## Al4Ni3 in C2/m, (001) surface plane, 4.6 Å film
AM05 results
work function: 4.1 eV

## B2 MgSc in Pm-3m, (110) surface, 7.6 Å film
DFT (LDA) results
work function: 4.0 eV